DFT results

freestanding (001)-oriented tetragonal Hf0.5Zr0.5O2 (P42/nmc) thin film with a thickness of 12 cation layers, hkl relative to a 3.6 Å × 3.6 Å × 5.2 Å cell, alternating Hf and Zr cation planes, unpassivated
functional: r2SCAN+rVV10
remark: this method missed its lab check
change from the bulk in the spacing between cation layers 1 and 2 (counted from the surface, mean of both faces): 1.7 %
change from the bulk in the spacing between cation layers 2 and 3 (counted from the surface, mean of both faces): 0.7 %
change from the bulk in the spacing between cation layers 3 and 4 (counted from the surface, mean of both faces): 0.2 %
change from the bulk in the spacing between cation layers 4 and 5 (counted from the surface, mean of both faces): 0.0 %
change from the bulk in the spacing between cation layers 5 and 6 (counted from the surface, mean of both faces): 0.0 %
change from the bulk in the spacing between cation layers 6 and 7 (counted from the surface, mean of both faces): 0.0 %

4L-MoSe2 in the AbA-BcB-CbC-AcA configuration, site letters run upward through the stack, cations lowercase and anions uppercase
functional: r2SCAN+rVV10
lattice constant (fixed at the lone layer's): 3.302 Å

*SiH2I2 → *SiH2I + *I on C54-TiSi2(111) (Si-terminated)
functional: optB88-vdW//rev-vdW-DF2
remark: not checked against measurements; a pose with a barely broken bond is lower
reaction energy (each species adsorbed separately): -0.87 eV

amorphous hydrogenated silicon carbide (a-SiC:H) containing 42 at.% hydrogen (Si40C44H60 model), reaction Si-Si + NH3 → Si-NH2 + H-Si of one molecule with one Si-Si bond, at one 2.39 Å bond picked for a low product, with the attacked Si bonded to 1 H, 2 C and 1 Si, and the leaving Si to 2 C and 2 Si at angles of 95°, 115° and 130° to the bond, before the molecule comes
functional: r2SCAN+rVV10
remark: the glass is a bond-switching model
Bader charge of the attacked Si: 2.00 e
Bader charge of the leaving Si: 1.65 e

trivalent silicon defect bonded to three oxygen atoms near the interface of SiO2 on the polar faces of 4H-SiC, 4.6 Å into the amorphous SiO2 from interface 1, the Si face, (0001), of 4H-SiC against SiO2, total charge 0, reaction: Si• + HCl → Si-Cl + H
functional: RPBE
remark: one path at one site in one model; not checked against measurements
forward barrier: 0.46 eV
reverse barrier: 0.43 eV
reaction energy (final less initial state): 0.03 eV

amorphous 1:3:2 indium-gallium-zinc oxide, O atom (bonded to 2 In and 2 Zn; 2.83 Å from the defect) at an O vacancy holding one H (charge +1; as H on metal; the missing O was bonded to 1 In, 1 Ga and 1 Zn; nearest metals Zn at 1.8 Å, In at 2.2 Å, Ga at 2.7 Å, Zn at 3.3 Å and Zn at 3.7 Å)
functional: DFT (r2SCAN)
remark: not checked against measurements; a learned potential made the glass; without the cell's charged background, about 0.2 eV higher per unit of positive charge; with the core hole its sign may differ
initial-state O 1s binding-energy shift (relative to its element's mean in the defect-free film): 0.34 eV
initial-state O 1s binding-energy shift (relative to the same atom without the defect): 0.17 eV

molybdenum (space group Im-3m), diffusion of interstitial B, B2H6/H2 atmosphere at 1 bar per gas, treated as a dilute solid solution with no compound precipitation
functional: PBEsol + harmonic transition-state theory on rescaled r2SCAN geometries and vibrations
remark: the same calculation in r2SCAN missed its lab check on diffusivities
log10 of the permeability in atoms/(m s) (100 °C): -9.7
log10 of the permeability in atoms/(m s) (400 °C): 7.0

o-phase Hf0.5Zr0.5O2 MIM stack (TiN(111) electrodes, O excess of 5.6 atoms nm⁻²), O atom (bonded to 1 B at 1.49 Å, 3 Hf at 2.17 to 2.27 Å and 1 Zr at 2.65 Å; bonded to the added B; 2.6 Å into the orthorhombic Hf0.5Zr0.5O2 from the electrode's outer plane that the polarization points towards) at interstitial B (1.6 Å into the orthorhombic Hf0.5Zr0.5O2 from the electrode's outer plane that the polarization points towards) in a stack
functional: DFT (r2SCAN)
remark: one small model of the interface; the oxide has a head-to-head domain wall; includes a wider rearrangement of the stack; atoms move off their sites
Bader charge of O (ground state): -1.51 e
gain of electrons on the atom with a core hole (in the bands within about 1 eV of the Fermi level): -0.01

second intermediate along the reaction coordinate for Si–O cleavage by NH2O⁻ in water (SiO2 modeled as a SiF3-OSiH3 cluster), 3 further explicit waters, etchant at 1 mol/L, associative path; at this point: adduct
functional: ωB97M-V/SMD//B3LYP-D4
Si-O Wiberg bond order (bond to the leaving group): 0.61
intrinsic atomic orbital charge on the central Si: 1.91 e
intrinsic atomic orbital charge on the leaving O: -1.03 e
Si-N Wiberg bond order (new bond): 0.38

low-density a-InGaZnO4 model with ρ = 5.53 g·cm⁻³, Zn atom (bonded to 4 O at 1.92 to 2.10 Å), defect-free, melt-quenched sample 4
functional: LAK on r2SCAN geometries
remark: such values missed their lab check; a learned potential made the glass; the sign means little, as η is near 1
quadrupole coupling C_Q of ⁶⁷Zn: 21.9 MHz

molybdenum disilicide (space group I4/mmm), Cu_Mo
functional: DFT (r2SCAN)
remark: not checked against measurements
formation energy relative to that of Cu's most stable site (extreme Mo-rich limit, where a native defect costs no energy): 5.62 eV
formation energy relative to that of Cu's most stable site (extreme Si-rich limit, where a native defect costs no energy): 0.00 eV
formation energy relative to that of Cu's most stable site (chemical potentials midway between their two extremes): 1.19 eV

gaseous Nb(NtBu)H⁺, doublet, cation of: (tert-butylimido)hydridoniobium
functional: ωB97X-D3(BJ)
Nb-N distance: 1.690 Å
Nb-H distance (center to ligand): 1.737 Å
H-Nb-N angle: 95 degrees

amorphous WO3, OH coverage 4.1 nm⁻² (native WOx model), reaction O-H* + HfI4 → O-HfI3* + HI, 1.46 nm² periodic slab model
functional: HSE06-D3(BJ)//r2SCAN+rVV10
remark: r2SCAN+rVV10 missed its lab check on barriers; one patch of a glass that a learned potential made
activation barrier (from the adsorbed state): 0.72 eV
transition-state energy (relative to the separated reactants): -0.93 eV

SiH3N(C(CH3)(NCH(CH3)2))(CH(CH3)2)(ads) on CoSi2(110) with Co/Si surface termination
functional: detailed balance with unit sticking on r2SCAN+rVV10//rev-vdW-DF2
remark: the same calculation in rev-vdW-DF2 missed its lab check on binding energies; some starts fell apart, so it may be short-lived
log10 of the desorption rate constant in s⁻¹ (200 °C): 10.1
log10 of the desorption rate constant in s⁻¹ (300 °C): 11.5
log10 of the desorption rate constant in s⁻¹ (400 °C): 12.4

SiO2 on InGaZnO4 (both amorphous), Si atom (bonded to 4 O at 1.58 to 1.76 Å; 3.0 Å from the defect's centre; 5.4 Å into the amorphous SiO2 from the interface) at an O vacancy (charge +2; 3.0 Å into the amorphous SiO2 from the interface) in a stack
functional: r2SCAN ΔSCF on HSE06 geometries
remark: atoms' shifts narrowly missed their lab check; one small model of the interface; includes a wider rearrangement of the stack; atoms move off their sites; the frozen core made Si's shifts 12% too large in test molecules; not converged with the cell's size
core-level Si 2p binding-energy shift (relative to the same atom without the defect): 1.57 eV

BN (space group F-43m), Cl on N's site, charge +1, 1 unpaired electron, no free-carrier scattering, 1e20 defects/cm³
functional: PBEsol (partly with r2SCAN force constants) + T-matrix and Boltzmann transport
remark: the same calculation in r2SCAN missed its lab check on dopants that give free carriers; the defect's scattering is probably a little low; leaves out scattering by the defect's spin or reorientation; rough, as a distortion around the defect is nearly unstable; rough, as it relaxed to another structure than r2SCAN's; that move may be an artifact of one k-point
mean phonon-defect scattering rate from the force-constant change alone (3 THz): 6.4 ns⁻¹
mean phonon-defect scattering rate from the force-constant change alone (4 THz): 410 ns⁻¹
mean phonon-defect scattering rate from the force-constant change alone (6 THz): 28 ns⁻¹
mean phonon-defect scattering rate from the force-constant change alone (8 THz): 17 ns⁻¹
mean phonon-defect scattering rate from the force-constant change alone (12 THz): 55 ns⁻¹
mean phonon-defect scattering rate from the force-constant change alone (16 THz): 110 ns⁻¹

alpha-quartz silica, Ir_i, charge +1, spin 1, about C2 symmetry, nucleus: O with 2 Si at 1.63 Å, 2.67 Å from the atom with the most spin, mean of 2 alike
functional: DD-PBE0 on HSE06 geometries
isotropic ¹⁷O hyperfine coupling a: -19.0 MHz
axial ¹⁷O hyperfine coupling b (A∥ = a + 2b): -4.14 MHz
quadrupole coupling eQVzz/h of ¹⁷O: -5.50 MHz
net spin on the atom (in its Voronoi cell): 0.060 electrons

non-crystalline In-Ga oxide of metal composition In:Ga = 1:1, O atom (bonded to 2 In and 1 Ga; to 2 In and 2 Ga without the defect; 3.12 Å from the defect) at interstitial H (charge -1; as H on metal; nearest metals Ga at 1.7 Å, In at 2.0 Å, In at 2.7 Å, Ga at 3.0 Å and In at 3.6 Å)
functional: LAK on r2SCAN geometries
remark: such values missed their lab check; a learned potential made the glass; usually not the lowest form at this charge
quadrupole coupling C_Q of ¹⁷O: 4.85 MHz

isolated Mg⁰–Os⁰ atom pair, zero of energy at infinitely separated atoms, lowest electronic state obtained
functional: scalar-relativistic MP2
remark: not checked against measurements; lacks spin-orbit coupling, which matters here; less sure, as one determinant describes the pair poorly
interaction energy (0.9 Å apart): 171.5 eV

amorphous Si3N4 with 4.3 NH2 and 4.3 NH per nm², reaction N-H* + Hf(NMe2)4 → N-Hf(NMe2)3* + HNMe2 (Hf(NMe2)4 = tetrakis(dimethylamido)hafnium) at a full inhibitor layer of acetic acid (bound by AcOH + NH2* → C2H3O2* + NH3; 4.3 per nm²), 1.16 nm² cell, gas at 10 Pa
functional: transition-state theory on ωB97M-V//r2SCAN+rVV10
remark: not checked against measurements; its edge-sharing tetrahedra may be unusually reactive; one patch of a glass that a learned potential made; the slab has a lower form; with estimated vibrations
Arrhenius activation energy of the reaction from the adsorbed state (250 °C): 1.32 eV
log10 of the rate constant of the reaction from the adsorbed state in s⁻¹ (250 °C): -3.6
log10 of the reverse rate constant in s⁻¹ (250 °C): 6.8
log10 of the reaction probability per collision (250 °C): -14.3

polar orthorhombic zirconia, Ni_Zr
functional: r2SCAN with HSE06 band edges
remark: such peaks were too low in GaN; this method missed its lab check on levels
emission peak if radiative (electron capture at charge -1): 2.60 eV

(110) RuAl with 1.0 Br nm⁻² on its terrace, etch step *AlBr + *Br → AlBr2(g) (the Al is an adatom, and takes Br from the terrace), in-plane supercell area: 1.00 nm2
functional: RPBE//r2SCAN+rVV10
remark: not checked against measurements; a higher saddle may lie on the way; its electronic state is in doubt; r2SCAN+rVV10's magnetism here may be an artefact
activation barrier: 0.47 eV
reverse barrier (from the adsorbed products): 0.15 eV

Ta2O5 in the amorphous state, reaction Ta-O + NH3 → Ta-NH2 + H-O of one molecule with one Ta-O bond, at a typical 2.13 Å bond making Ta–O–Ta angles of 98° and 147°, target Ta bonded to 6 O, leaving O to 3 Ta
functional: r2SCAN+rVV10
remark: barely checked against measurements; a learned potential made the glass; probably about 0.2 eV too low, to judge by coupled cluster on molecules; the search is unsure in glasses with a metal; the attacked bond doesn't fully break
transition-state energy (relative to the free gas and the empty glass): 1.57 eV
activation barrier (from the molecule's lowest state beside the bond): 1.44 eV

Al2O3 on InGaZnO4 (both amorphous), O atom (bonded to 1 Al at 1.72 Å, 1 Zn at 1.87 Å and 1 In at 2.08 Å; 3.1 Å from the defect's centre; 2.0 Å into the amorphous InGaZnO4 from the interface) at an O vacancy with added 2 F (charge 0; 0.5 Å into the amorphous Al2O3 from the interface) in a stack
functional: HSE06 ΔSCF
remark: atoms' shifts narrowly missed their lab check; one small model of the interface; includes a wider rearrangement of the stack; atoms move off their sites
core-level O 1s binding-energy shift (relative to the same atom without the defect): 1.05 eV

O interstitial in amorphous In-Ga-Zn-O (In:Ga:Zn = 1:1:2), site forming a peroxide in charge state 0, one O bonded to Zn (2.01 Å) and In (2.17 Å), the other to Zn (1.97 Å) and In (2.29 Å), Fermi level at the CBM, relative to ½O2
functional: hybrid DFT (HSE06)
remark: a learned potential made the glass; not checked against measurements, and a related check on crystals missed; a single hole may be bound too weakly; one site in one model; includes a lasting rearrangement of the glass
formation energy (charge -1): -0.05 eV

amorphous SiOCN with 11% H (modelled as Si40O40N18C10H14), reaction Si-C + HF → Si-F + H-C of one molecule with one Si-C bond, at one 1.86 Å bond picked as typical, with the attacked Si bonded to 2 O, 1 N and 1 C, and the leaving C to 2 H and 2 Si at angles of 109°, 110° and 112° to the bond, before the molecule comes
functional: r2SCAN+rVV10
remark: the glass is a bond-switching model
Bader charge of the attacked Si: 3.12 e
Bader charge of the leaving C: -1.48 e

Au (space group Fm-3m), free-standing 2.38 nm thick (111) film, 10 atomic layers
functional: RPBE on rescaled r2SCAN geometries
density of states at the Fermi level: 0.302 states/(eV atom)

Zr5InPb3 (space group P6_3/mcm), r2SCAN-relaxed structure
functional: LAK + Boltzmann transport with a constant relaxation time
remark: the same calculation in r2SCAN missed its lab check on Hall coefficients for a constant mean free path; so anisotropic that a polycrystal's value can lie far from the mean
ordinary weak-field Hall coefficient at 295 K (negative if electron-like) (field along a): -2.18 ×10⁻¹⁰ m³/C
ordinary weak-field Hall coefficient at 295 K (negative if electron-like) (field along c): -4.21 ×10⁻¹⁰ m³/C
ordinary weak-field Hall coefficient at 295 K (negative if electron-like) (averaged over directions): -2.86 ×10⁻¹⁰ m³/C

Si0.5Ge0.5(100)-(2×1), with one H on each dimer atom, band of the Ge-H stretch of GeH bonded to Ge and two Si (2 modes per cell), 1.2 nm² cell
functional: DFT (PBEsol)
remark: one random arrangement of the alloy
harmonic wavenumber (intensity-weighted mean): 2005 cm-1

one extra Ru atom in a BPSG network with three B and two P to every 14 Si, q = -1, EF = Eg/2 above the VBM, average of the lowest-energy sites of all cells
functional: r2SCAN+rVV10 on r2SCAN geometries
remark: not checked against measurements; the glass is a bond-switching model
solution energy (against bulk Ru): 5.18 eV
solution energy (against a free Ru atom): -1.49 eV

anatase-based superlattice with TiO2 and SnO2 layers parallel to the (001) plane, 2 and 2 cation planes in turn, stress-free, space group Pmma
functional: r2SCAN+rVV10
remark: not checked against measurements
calculated band gap: 2.51 eV

amorphous 1:2:1 indium-gallium-zinc oxide, O atom (bonded to 1 In and 2 Ga; 3.85 Å from the defect) at interstitial H (charge +1; as a hydroxyl; nearest metals Ga at 2.5 Å, In at 2.7 Å, Zn at 2.7 Å, In at 2.9 Å and Ga at 2.9 Å)
functional: DFT (r2SCAN)
remark: such values missed their lab check; a learned potential made the glass
quadrupole coupling C_Q of ¹⁷O: 5.30 MHz
field-gradient asymmetry η: 0.28